Computed values

[HSE12s] CoHf3NbSb2Ti2 (space group Amm2, No. 38): atomic volume = 19 Å3/atom
[HSE06] spinel GeNi2O4, O-site P (P_O), sublattice concentration 1/32 (remark: doubtful: it includes the strain energy of another functional's geometry): energy of substitution = 6.0 eV
[HSE06] Al3Zn(0 1 0) surface (space group C2/m, No. 12), 7.0 Å thick layer: calculated band gap = 0.0 eV
[r2SCAN] Bi2Na2KRb3 (space group P3m1), neutral potassium on the rubidium site (next to 4 Bi, 3 Na and 4 Rb), 32-atom supercell: average nearest-neighbor outward relaxation at the defect site = -0.022 Å, maximum host-atom displacement Δr_max = 0.054 Å
[PBEsol] Ti3TaNb2Ru6 (space group P-3m1), (10-10) surface, 3.8 Å film: specific surface energy = 2.7 J/m2
[EAM (force field)] MoFe2Pt3 (space group P4/mmm): bulk elastic modulus = 202 GPa
[rVV10] Cu2Sb2Se5 (space group C2/m): formation energy = -0.1 eV per atom
[r2SCAN] CaLaS2(1 1 0) surface (space group P4/mmm, No. 123), 8.6 Å thick layer (remark: doubtful): workfunction = 1.9 eV
[HSEsol] BaAs3 (space group P21/c), (010) surface, 7.8 Å film (remark: doubtful: the gap is so narrow that the bands may be crossed or inverted): calculated minimum direct band gap = 0.177 eV
[PBEsol+D3] As2In5Sb3(0 1 0) surface (space group Imm2, No. 44), 11.2 Å thick layer: electron affinity = 4.2 eV
[HSE06] Ag2MnS4Sn (space group I-4, No. 82), Sn-site Ge (Ge_Sn), sublattice concentration 1/4: calculated widest DOS gap near the Fermi level EF = 1.979 eV, calculated HOMO-LUMO energy gap ΔEHL = 1.979 eV, net spin magnetic moment per cell = 0.000 μB, largest local magnetic moment (spin contribution) = 4.460 μB [experimental value: undoped Ag2MnS4Sn (monoclinic): band gap = 2.0 eV]
[AM05] Cr3FeTa2 (space group R-3m, No. 166): total magnetic moment per atom = 0.3 μ_B/atom
[r2SCAN] LiTaO2 (space group P63/mmc), (11-20) surface, 4.3 Å film: electron affinity = 3.1 eV
[PET-MAD-S 1.6+D3(BJ) (machine-learned potential)] HgMgSe3TeZn2 (space group P1, No. 1): formation energy = -0.8 eV per atom
[LDA] Ga2Al3PAs4 (space group Imm2), (100) surface, 8.0 Å film: IP = 5.3 eV
[HSE06] At3KRb2 (space group P-3m1, No. 164): calculated minimum direct band gap = 3.850 eV
[LDA] AlGaSb2(1 1 0) surface (space group I-42d, No. 122), 17.4 Å thick layer (remark: doubtful: it includes the strain energy of another functional's geometry): specific surface energy = 0.7 J/m2
[r2SCAN] AgInMgSe3 (space group Cm, No. 8): unit-cell parameter a = 14.12 Å, b = 4.251 Å, lattice constant c = 6.069 Å, density ρ = 4.879 g/cm3, mean nearest-neighbour (NN) spacing = 2.573 Å, conventional unit cell angle β = 115.2 degrees
[HSE12s] SrZn2(10-10) surface (space group P63/mmc, No. 194), 5.0 Å thick layer (remark: doubtful: it includes the strain energy of another functional's geometry): specific surface energy = 0.4 J/m2
[PET-MAD-S 1.6 (machine-learned potential)] AuBaGeZn2 (space group I4mm, No. 107), Au-site In (In_Au), sublattice concentration 1/5: energy of substitution = 0.5 eV
[PET-OMat-S (machine-learned potential)] Co5Fe2Ti (space group I4/mmm, No. 139): stiffness matrix element C44 = 114.1 GPa, νH = 0.329, longitudinal wave speed cL in a polycrystal = 5.553 km/s, transverse acoustic velocity vT in polycrystalline form = 2.804 km/s, Debye temperature from elastic constants = 412.4 K
[HSE12s] CoNb2Si2(0 1 0) surface (space group C2/m, No. 12), 7.3 Å thick layer (remark: doubtful: it includes the strain energy of another functional's geometry): specific surface energy = 3.1 J/m2
[r2SCAN] Pt7Ag2 (space group P-31m), (0001) surface, 20.7 Å film: workfunction = 5.7 eV
[PBEsol] Au6Cu5Ni(0 0 1) surface (space group Immm, No. 71), 6.0 Å thick layer: workfunction = 5.1 eV